{"formula": "W4BO", "sg": "I-4m2", "xc": "PET-MAD-S 1.6 (machine-learned potential)", "lowest Γ-point phonon frequency excluding acoustic modes (imaginary reported as negative) [cm^-1]": 98.54}
{"formula": "ordered Hg0.5Zn0.5S", "sg": "P3m1", "case": "-3.6% biaxial strain in the (0001) plane, other dimensions held", "xc": "Stillinger-Weber (force field)", "lowest Γ-point phonon frequency excluding acoustic modes (imaginary reported as negative) [cm^-1]": 85.73}
{"formula": "AlCl3", "sg": "C2/m", "case": "-0.75% biaxial strain in the (001) plane", "xc": "PBE+D3(BJ)", "lowest Γ-point phonon frequency excluding acoustic modes (imaginary reported as negative) [cm^-1]": 115.0, "mean electronic dielectric constant ε_∞": 3.124, "n_∞ (orientational average)": 1.767, "expt.": "unstrained AlCl3 (C2/m): refractive index 1.56 (at 589 nm)"}
{"formula": "orthorhombic perovskite ScAlO3", "case": "+2.4% biaxial strain in the (001) plane, other dimensions held", "xc": "GGA-PBE", "lowest Γ-point phonon frequency excluding acoustic modes (imaginary reported as negative) [cm^-1]": 136.0, "mean electronic dielectric constant ε_∞": 4.484, "n_∞ (orientational average)": 2.118}
{"formula": "hexagonal diamond Si", "sg": "P63/mmc", "case": "+1.5% biaxial strain in the (0001) plane", "xc": "GGA-PBEsol", "lowest Γ-point phonon frequency excluding acoustic modes (imaginary reported as negative) [cm^-1]": 94.85}
{"formula": "ordered Ta0.5Nb0.5P", "sg": "Imm2", "case": "-1% biaxial strain in the (010) plane", "xc": "GGA-PBEsol", "lowest Γ-point phonon frequency excluding acoustic modes (imaginary reported as negative) [cm^-1]": 167.0}
{"formula": "KNaAgI3", "sg": "Pmm2", "xc": "PBE+D3", "remark": "doubtful", "lowest Γ-point phonon frequency excluding acoustic modes (imaginary reported as negative) [cm^-1]": 15.67}
{"formula": "α-TiNBr", "sg": "Pmmn", "xc": "PBE+D3(BJ)", "lowest Γ-point phonon frequency excluding acoustic modes (imaginary reported as negative) [cm^-1]": 69.33}
{"formula": "MgAuP", "sg": "Pnma", "xc": "MACE-MPA-0 (machine-learned potential)", "lowest Γ-point phonon frequency excluding acoustic modes (imaginary reported as negative) [cm^-1]": -28.47}
{"formula": "MoSeTe", "sg": "R3m", "xc": "vdW-DF2", "lowest Γ-point phonon frequency excluding acoustic modes (imaginary reported as negative) [cm^-1]": 123.4}
{"formula": "Ba2ZrPbO6", "sg": "P4/mmm", "xc": "DFT-LDA", "lowest Γ-point phonon frequency excluding acoustic modes (imaginary reported as negative) [cm^-1]": 76.29}
{"formula": "2H-SiC", "sg": "P63mc", "case": "-1.5% uniaxial strain along [0001]", "xc": "GGA-PBEsol", "lowest Γ-point phonon frequency excluding acoustic modes (imaginary reported as negative) [cm^-1]": 252.5}
{"formula": "SnMoS4", "sg": "P-6m2", "case": "+1.5% biaxial strain in the (0001) plane, other dimensions held", "xc": "PBE+D3(BJ)", "lowest Γ-point phonon frequency excluding acoustic modes (imaginary reported as negative) [cm^-1]": 17.09}
{"formula": "NaCl-type HfC", "case": "-3% biaxial strain in the (110) plane", "xc": "GGA-PBE", "lowest Γ-point phonon frequency excluding acoustic modes (imaginary reported as negative) [cm^-1]": 428.6}
{"formula": "CsCu2Br3", "sg": "Cmcm", "xc": "PET-OMat-S (machine-learned potential)", "lowest Γ-point phonon frequency excluding acoustic modes (imaginary reported as negative) [cm^-1]": -45.04}
{"formula": "zinc-blende InP", "sg": "F-43m", "case": "+2% biaxial strain in the (001) plane", "xc": "GFN1-xTB (tight binding)", "lowest Γ-point phonon frequency excluding acoustic modes (imaginary reported as negative) [cm^-1]": 322.2}
{"formula": "MgZnSiSe4", "sg": "C2/m", "xc": "SevenNet-0 (machine-learned potential)", "lowest Γ-point phonon frequency excluding acoustic modes (imaginary reported as negative) [cm^-1]": -84.83}
{"formula": "HfZr", "sg": "P-6m2", "case": "+3% biaxial strain in the (0001) plane, other dimensions held", "xc": "PET-MAD-S 1.6 (machine-learned potential)", "lowest Γ-point phonon frequency excluding acoustic modes (imaginary reported as negative) [cm^-1]": 95.68}
{"formula": "AgCuAl2", "sg": "P-6m2", "case": "-0.5% biaxial strain in the (0001) plane", "xc": "GGA-PBEsol", "lowest Γ-point phonon frequency excluding acoustic modes (imaginary reported as negative) [cm^-1]": 73.05}
{"formula": "PbZn3Se2Te2", "sg": "Pm", "xc": "MACE-MPA-0 (machine-learned potential)", "lowest Γ-point phonon frequency excluding acoustic modes (imaginary reported as negative) [cm^-1]": 15.32}
{"formula": "Nb2WTiO8", "sg": "Pm", "xc": "MACE-MPA-0 (machine-learned potential)", "lowest Γ-point phonon frequency excluding acoustic modes (imaginary reported as negative) [cm^-1]": -54.81}
{"formula": "ordered InAs0.5Sb0.5", "sg": "P3m1", "xc": "r²SCAN", "lowest Γ-point phonon frequency excluding acoustic modes (imaginary reported as negative) [cm^-1]": 35.29}
{"formula": "KLi2BN2", "sg": "I4/mmm", "case": "+1.5% biaxial strain in the (110) plane", "xc": "DFT-LDA", "lowest Γ-point phonon frequency excluding acoustic modes (imaginary reported as negative) [cm^-1]": 87.73, "mean electronic dielectric constant ε_∞": 3.610}
{"formula": "ZrCoGe2", "sg": "Pmc21", "xc": "PET-OMat-S (machine-learned potential)", "lowest Γ-point phonon frequency excluding acoustic modes (imaginary reported as negative) [cm^-1]": 38.04}
{"formula": "CdTiNSb", "sg": "P3m1", "xc": "GGA-PBE", "lowest Γ-point phonon frequency excluding acoustic modes (imaginary reported as negative) [cm^-1]": 68.55}
{"formula": "Zr3C2N", "sg": "P63/mcm", "xc": "PET-OMat-S (machine-learned potential)", "lowest Γ-point phonon frequency excluding acoustic modes (imaginary reported as negative) [cm^-1]": 191.0}
{"formula": "ordered InBr0.25Cl0.25I0.5", "sg": "Cm", "case": "at 1.5 GPa", "xc": "GGA-PBEsol", "lowest Γ-point phonon frequency excluding acoustic modes (imaginary reported as negative) [cm^-1]": 25.35}
{"formula": "BiI3", "case": "2D sheet", "xc": "r²SCAN", "lowest Γ-point phonon frequency excluding acoustic modes (imaginary reported as negative) [cm^-1]": 29.13}
{"formula": "LaLuO3", "sg": "P3m1", "case": "at 4 GPa", "xc": "GGA-PBE", "lowest Γ-point phonon frequency excluding acoustic modes (imaginary reported as negative) [cm^-1]": 99.49, "mean electronic dielectric constant ε_∞": 4.538}
{"formula": "ordered Ga0.5Al0.5N", "sg": "P3m1", "xc": "MACE-MPA-0 (machine-learned potential)", "lowest Γ-point phonon frequency excluding acoustic modes (imaginary reported as negative) [cm^-1]": 173.3}
{"formula": "hexagonal GaN", "xc": "DFT-LDA", "lowest Γ-point phonon frequency excluding acoustic modes (imaginary reported as negative) [cm^-1]": 139.9, "mean electronic dielectric constant ε_∞": 5.642, "n_∞ (orientational average)": 2.375, "expt.": "electronic permittivity 5.3, refractive index 2.3 (wurtzite, infrared)"}
{"formula": "CaHfAs2", "sg": "R-3m", "xc": "MACE-MPA-0 (machine-learned potential)", "lowest Γ-point phonon frequency excluding acoustic modes (imaginary reported as negative) [cm^-1]": 114.7}